Simulation summary

zinc-blende CdTe (space group F-43m), Re on Cd's site, net spin 0 μB at charge +1 and 1 μB at charge 0, in a metastable form at charge 0 by HISS (remark: a lower electronic state was found; from an extrapolated curve; such barriers missed their lab check, and real ones can be far lower) → classical barrier to electron trapping by the defect in charge state +1, from configuration-coordinate curves 0.04 eV
gallium phosphide (GaP) (space group #216), Si on P's site at the Ga core of the perfect 60° dislocation, Burgers vector 1/2⟨110⟩, line along ⟨110⟩, glide plane (111), core structure: glide set, with a 5/7 ring and a single period, one defect per 15.4 Å of line by DFT (r2SCAN) (remark: not checked against measurements) → (0/-1) transition level above the bulk valence band maximum for the defect in bulk material 0.08 eV
NbN (space group P-6m2), Au on Nb's site by DFT (r2SCAN) → Bader charge on Au -0.05 e, atomic magnetic moment of gold 0 Bohr magnetons, Ω_rel 3.2 Å^3, shortest Au-N interatomic distance 2.43 Å, shortest Au-Nb interatomic distance 2.81 Å
La/Mo co-doped tetragonal HfO2 (P42/nmc) with 12.5% La and 6.25% Mo on the cation sites, stress-free, one quasi-random Hf26La4Mo2O64 cell by DFT (PBEsol) (remark: not checked against measurements; the tetragonal cell is distorted, and is tetragonal only on average) → direction-averaged optical permittivity 5.24
Si2CN4 (space group #41), vanadium substituting for Si by DFT (r2SCAN) → no. of unpaired e⁻ (charge +1) 0.0, no. of unpaired e⁻ (charge 0) 1, no. of unpaired e⁻ (charge -1) 2, no. of unpaired e⁻ (charge -2) 3, μ_V in the PAW sphere at defect charge state q = 0 0.97 Bohr magnetons, μ_V in the PAW sphere at defect charge state q = -1 1.79 Bohr magnetons
encounter complex for gas-phase conversion of NiHCl and BH3 into NiH2 and BH2Cl by ligand exchange, triplet by ωB97M-V//ωB97X-D3(BJ) (remark: not checked against measurements) → 298 K enthalpy referenced to the isolated reactants -208.5 kJ/mol
hexagonal La2O3, vanadium substituting for La, net spin 1 μB at charge +1 and 2 μB at charge 0 by HISS (remark: the host also self-traps holes; such values missed their lab check) → photon energy of vertical emission on hole capture at charge 0, if radiative 1.62 eV, vertical absorption energy for exciting a valence band electron to the defect at charge +1 4.72 eV
cubic diamond (C), substitutional Nb atom, net spin 1 μB at charge 0 and 2 μB at charge -1 by hybrid DFT (HSE06) → ΔQ in the one-dimensional configuration coordinate diagram (0/-1) 0.29 amu^½ Å, largest atomic displacement between the 0 and -1 charge states 0.02 Å
CuAl2 (space group I4/mcm), randomly placed Si atoms on Al sites, 2.9 per 100 lattice sites, or 4% of the Al sites by DFT (PBEsol) → D_calc 4.52 g/cm³, (V − V_perfect)/V_perfect at equal number of lattice sites (uncertainty ≥ 0.5 pp) -0.6 %
reactant complex of the gas-phase oxidative addition NbCp(CO)3 + CH3OH → NbH(CH3O)Cp(CO)3, singlet by ωB97X-D3(BJ) → scissile O–H bond distance 0.96 Å, Mayer bond order of the reaction's scissile O–H bond 0.94, niobium–oxygen distance for the bond that the reaction forms 2.33 Å, Nb-O Mayer bond order (bond formed by the reaction) 0.27, niobium–hydrogen distance for the bond that the reaction forms 2.85 Å, Nb-H Mayer bond order (bond formed by the reaction) 0.03
a-GaZnO (Ga:Zn = 1:2), Ga atom (bonded to 4 O; 3.09 Å from the defect) at an O vacancy with one H 2.4 Å away (charge -1; as H on metal; the missing O was bonded to 1 Ga and 3 Zn; the metals nearest to the vacant site are Zn at 1.6 Å, Ga at 1.8 Å, Zn at 2.0 Å, Zn at 2.5 Å and Zn at 3.5 Å) by LAK on r²SCAN geometries (remark: such values missed their lab check; a learned potential made the glass; metals trap two of the electrons, and in HSE06 such forms are almost never as stable as charge +1) → C_Q(⁷¹Ga) 17.9 MHz
a-GaZnO (Ga:Zn = 1:1), Ga atom (neighbours O at 1.83, 1.85, 1.85 and 1.92 Å; nearest metal Zn at 2.71 Å; 7.12 Å from the defect) at an O vacancy holding one H (charge 0; as H on metal; the missing O was bonded to 2 Ga and 1 Zn; nearest metals Ga at 1.9 Å, Ga at 2.0 Å, Zn at 3.4 Å, Ga at 3.7 Å and Ga at 3.7 Å) by LAK on r²SCAN geometries (remark: a learned potential made the glass; this form is never the stable one in HSE06) → s-like net spin within the atom's PAW radius 0.001 electrons, p-orbital spin population in the atom's PAW sphere 0.002 electrons, local d spin magnetization in the PAW sphere 0.001 electrons
α-cristobalite SiO2(101) with 4.9 single silanols per nm², band of the bend of OH bonded to Si (mixed with the Si-O stretch of OH bonded to Si; motion of the slab's own bonds; 2 modes per cell) at the reacting site before the step O-H* + HfCp(NMe2)3 → O-Hf(C5H5)(NMe2)2* + HNMe2, 1.6 nm² cell by DFT (PBEsol) (remark: not checked against measurements) → I_IR per cell (E ⊥ surface) 17 km/mol
VN (space group P-6m2), Ni on N's site by RPBE on r²SCAN geometries (remark: not checked against measurements) → dissolution energy of Ni with bulk Ni and N2 as reference states 6.81 eV
SiHCl3/rutile SnO2(110), hydroxylated (terminal OH: 4.7 nm⁻², bridging OH: 4.7 nm⁻²), coverage 0.78 per nm², intact by r²SCAN+rVV10 → adsorbate charge state from Bader charge analysis (net charge, electron gain negative) 0.00 e, E_vac(after adsorption) − E_vac(before adsorption) 0.23 eV
h-BN (space group P63/mmc), Al on B's site next to a vacancy of N, at the measured lattice, charge 0, spin 1/2, about C2 symmetry, nucleus: Al with 2 N at 1.79 Å, part of the defect, 2.19 Å from the atom with the most spin by PBEsol on HSE06 geometries → ²⁷Al C_Q 32.2 MHz, ∫(ρ↑ − ρ↓) dV over the atom's Voronoi cell 0.136 electrons
reactant complex of the gas-phase protolysis Ir(EtCp)(CO)2 + HCl → IrCl(CO)2 + EtCpH, singlet; EtCpH: 1-ethylcyclopentadiene by ωB97M-V//ωB97X-D3(BJ) (remark: not checked against measurements) → 298 K enthalpy referenced to the isolated reactants -27.6 kJ/mol
hydroxylated (-111) facet of m-HfO2 bearing 2.3 terminal and 2.3 bridging OH groups plus 2.3 adsorbed H2O per nm², O atom (bonded to 2 H, and to Hf of the surface; donating an H bond to O) of intact adsorbed H2O, coverage 0.76 per nm² by r²SCAN ΔSCF on r²SCAN+rVV10 geometries (remark: not checked against measurements) → O 1s binding energy shift relative to O bonded to 2 H in gas-phase H2O -1.77 eV, initial-state contribution to the oxygen 1s chemical shift from oxygen with 2 bonded hydrogen neighbours in H2O vapour 0.74 eV, final-state contribution to the O 1s core-level shift relative to O bonded to 2 H in gas-phase H2O -2.51 eV
product complex (PC) of the gas-phase ligand-exchange reaction GaF3 + Al(N(CH3)2)3 ⟶ Ga(N(CH3)2)F2 + Al(N(CH3)2)2F, singlet by PW6B95-D3(BJ)//ωB97X-D3(BJ) (remark: not checked against measurements) → 298 K enthalpy referenced to the isolated reactants -334.4 kJ/mol
B3-type GaN with cation-site occupancies of 4.17% Be and 4.17% Si, stress-free, one quasi-random Ga44Be2Si2N48 cell by DFT (PBEsol) (remark: not checked against measurements) → lattice parameter a 4.464 Å
HfZrO4 (space group P21), Pd on Hf's site, an ordered alloy by hybrid DFT (HSE06) → 300 K emission peak width (FWHM) for capture of a CBM electron by the -1 charge state 0.69 eV
BCl3 adsorbed on an amorphous Si3N4 surface carrying 4.3 F and 4.3 NH per nm², coverage 0.86 per nm², intact by HSE06-D3//r²SCAN+rVV10 (remark: not checked against measurements; one small patch, and a learned potential made the glass; the surface is metastable, as it has a lower form) → binding energy to the surface (negative if bound) -1.16 eV
hydroxylated bixbyite In2O3(111), with 3.4 bridging OH per nm², reaction O-H* + Sn(tBu)(NMe2)3 → O-Sn(tBu)(NMe2)2* + HNMe2 (first ligand exchange), 1.78 nm² cell by rev-vdW-DF2//r²SCAN+rVV10 (remark: r2SCAN+rVV10 missed its lab check on barriers) → forward reaction barrier from the adsorbed state -0.12 eV, energy of the transition state above the separated reactants -1.39 eV, reverse barrier from the adsorbed products 0.15 eV
H_i near the HfO2/GaN(0001) interface, 1.0 Å into the amorphous HfO2 from interface 1, the Ga face, (0001), of GaN against HfO2, bonded to 1 O at charge +1, bonded to 2 Hf at charge -1, Fermi level at the VBM of GaN, against H2 molecules by HISS (remark: one site in one model; the H stays a proton, with its electrons on the stack's own atoms; not checked against measurements) → formation energy of the 0 charge state 1.63 eV
the aqueous cleavage of the Si-O bond of Si(OH)2F-OSi(OH)3 (a cluster model of SiO2) by F⁻, 1 further explicit water, etchant at 1 mol/L, associative path by ωB97M-V/C-PCM//B3LYP-D4 (remark: this method missed its lab check; with so few waters the barrier may be far off) → Gibbs free energy of activation ΔG‡ at 25 °C for the greatest climb from the reactants or any previously reached minimum 66.5 kJ/mol, log₁₀(k_TST/s⁻¹) per bond (25 °C, [etchant] = 1 M) 1.1
TaAl3 (space group I4/mmm), D022 structure, in shear on (001) along [110], other stresses relaxed by DFT (PBEsol) (remark: past the first instability in r2SCAN) → shear stress (true) at 21% applied shear strain 16.3 GPa, shear stress (true) at 24.5% applied shear strain 16.6 GPa, shear stress (true) at 28% applied shear strain 16.4 GPa, shear stress (true) at 31.5% applied shear strain 16.2 GPa, shear stress (true) at 35% applied shear strain 15.8 GPa
a-GaZnO (Ga:Zn = 5:1), O atom (bonded to 3 Ga at 1.83 to 1.93 Å), defect-free, quenched sample 4 by r²SCAN with semicore states (remark: such values missed their lab check; a learned potential made the glass) → ¹⁷O NMR quadrupolar coupling parameter C_Q 4.50 MHz
Al-Sb hydrolysis step in acidic wet etching of AlSb (modeled by the AlCl2(H2O)-SbH2 cluster) with aqueous H3O⁺, 3 further explicit waters, etchant at 1 mol/L, hydrolysis by ωB97M-V/C-PCM//B3LYP-D4 (remark: this method missed its lab check; the metal has fewer neighbors than in many solids, so may react far more easily than its film; the metal may hold too few waters; ωB97M-V's barriers on metals are below measured ones) → Gibbs free energy of activation ΔG‡ at 25 °C for the greatest climb from the reactants or any previously reached minimum 32.1 kJ/mol, log₁₀(k_TST/s⁻¹) per bond (25 °C, [etchant] = 1 M) 7.2
vacuum-separated ZrO2 (001) slab containing 6 cation planes and constructed from the non-centrosymmetric orthorhombic structure (space group Pca2_1), polar axis c, 1×2 cell, with 2 × (OH⁻ added on the positive face and H⁺ added on the negative face), doped with 2 Sm for Zr and 1 O vacancy per 53 Å² cell, dopants in the outermost cation layer at the polarization's positive face by LDA on r²SCAN+rVV10 geometries (remark: the same calculation in r2SCAN+rVV10 missed its lab check; includes a lasting rearrangement of the host; the doped film is only metastable with the dopants in the middle; includes a rearrangement of a face with the dopants in the middle) → samarium segregation energy relative to the mid-slab position, negative values favorable -0.293 eV per Sm
alpha-Al2O3 (space group R-3c), La on Al's site, net spin 2 μB at charge +2 and 1 μB at charge +1 by HISS (remark: such values missed their lab check) → 0 K emission peak width (FWHM) for capture of a CBM electron by the +2 charge state 0.81 eV
interstitial O near the interface of amorphous HfO2 on amorphous InGa3Zn2O8, 1.0 Å into the amorphous InGa3Zn2O8 from interface 2, bonded to 1 Hf + 1 In + 2 O at charge +2, bonded to 2 Hf + 1 In at charge -2, Fermi level at the VBM of amorphous InGa3Zn2O8, against O2 molecules by HISS (remark: one site in one model; not checked against measurements) → formation energy of the +1 charge state -1.01 eV, formation energy of the 0 charge state 0.41 eV
the reactant complex of the gas-phase protolysis BCl3 + CH3C(O)OH → BCl2OC(CH3)(O) + HCl, singlet by ωB97M-V//ωB97X-D3(BJ) (remark: not checked against measurements) → 298 K enthalpy referenced to the isolated reactants -58.8 kJ/mol